{"formula": "a shorted capacitor of wurtzite Al0.67Sc0.33N (0001) between Mo(110) electrodes", "case": "8 cation planes thick, ordered alloy with zigzag chains of the rarer cation, bcc Mo strained to fit the film, abrupt single-domain model, with Ru in place of the metal of the electrode's first plane at its top interface, at the top electrode", "xc": "r²SCAN+rVV10", "remark": "this method missed its lab check; an electrode reconstructed; includes any change in the interface's bonding", "change in the electron barrier on polarization switching (pointing away from the electrode minus toward it) [eV]": 0.29, "effective screening length [Å]": 0.012}
{"formula": "a shorted capacitor of polar (Pca21) Hf0.5Zr0.5O2 (001) between Ti-ended TiN(111) electrodes", "case": "8 cation planes thick, ordered alloy, rock-salt TiN strained to fit the film, abrupt single-domain model, polarization counted from cubic fluorite, with 1/6 O removed for each outermost cation at its top interface, at the bottom electrode", "xc": "r²SCAN+rVV10", "remark": "this method missed its lab check; a band edge is near the Fermi level in r2SCAN+rVV10, so carriers may spill into the film; electrons in the film probably pin an interface's barrier; includes any change in the interface's bonding", "change in the electron barrier on polarization switching (pointing away from the electrode minus toward it) [eV]": 0.45}
{"formula": "short-circuited CoSi2(001)/Hf0.5Zr0.5O2(001)/CoSi2(001) capacitor with a ferroelectric Pca2_1 film and Si-terminated electrodes", "case": "8 cation planes thick, ordered alloy, fluorite-type CoSi2 strained to fit the film, abrupt single-domain model, polarization counted from cubic fluorite, with 1/2 N added for each outermost cation at its top interface, at the top electrode", "xc": "PBEsol on r²SCAN+rVV10 geometries", "remark": "the same calculation in r2SCAN+rVV10 missed its lab check; the electrode is strained by up to 5.1%; includes any change in the interface's bonding", "change in the electron barrier on polarization switching (pointing away from the electrode minus toward it) [eV]": 0.20}
{"formula": "short-circuited TiN(111)/wz-Al0.67Sc0.33N(0001)/TiN(111) heterostructure with each electrode terminated by its Ti plane", "case": "8 cation planes thick, ordered alloy with zigzag chains of the rarer cation, rock-salt TiN strained to fit the film, abrupt single-domain model, with 1 N removed and 1 O added for each outermost cation at its top interface, at the bottom electrode", "xc": "r²SCAN+rVV10", "remark": "this method missed its lab check; the electrode is strained by up to 5.6%; a band edge is near the Fermi level in r2SCAN+rVV10, so carriers may spill into the film; includes any change in the interface's bonding", "change in the electron barrier on polarization switching (pointing away from the electrode minus toward it) [eV]": -1.31, "effective screening length [Å]": -0.054}